Simulation summary

According to optB88-vdW//r2SCAN+rVV10, bis(ethylcyclopentadienyl)ruthenium adsorbed on a full inhibitor layer of chlorotrimethylsilane (bound by SiMe3Cl → SiC3H8Cl* + ½ H2; 1.9 per nm²) on clean ruthenium (0001) surface (1.57 nm² cell) (remark: not checked against measurements) has an E_ads of the molecule (negative = bound) of -1.13 eV. At the HSE06-D3(BJ)//r2SCAN+rVV10 level, tris(dimethylamino)(methyl)silane adsorbed on a-Si3N4 with an areal density of 4.3 per nm² for NH2 and 4.3 per nm² for NH (1.16 nm² cell) (remark: not checked against measurements; one patch of a glass that a learned potential made; the slab has a lower form) shows an E_ads of the molecule (negative = bound) of -0.88 eV. According to optB88-vdW//r2SCAN+rVV10, HfCl4 adsorbed on a full inhibitor layer of trimethoxy(propyl)silane (bound by Si(nPr)(OMe)3 + H* → SiC5H13O2* + CH4O; 2.8 per nm²) on amorphous SiO2 with 4.1×10¹⁴ OH/cm² (1.45 nm² cell) (remark: not checked against measurements; one patch of a glass that a learned potential made; the slab has a lower form) has an E_ads of the molecule (negative = bound) of -1.01 eV. At the r2SCAN+rVV10 level, TaCl5 adsorbed on a full inhibitor layer of aniline (bound by aniline → C6H6N* + ½ H2; 2.0 per nm²), less one molecule per cell, on clean tungsten (110) surface (1.48 nm² cell) (remark: not checked against measurements) shows an E_ads of the molecule (negative = bound) of -4.91 eV.